Computed values

[r2SCAN] AuInSe4 (C2/m) (remark: without LO-TO splitting): highest zone-center phonon = 229 cm-1